ordered LiI0.5Br0.5 in Pna21 | r²SCAN+rVV10, for one domain at 0 K | magnitude of the longitudinal piezoelectric coefficient d_33 along c 17.0 pC/N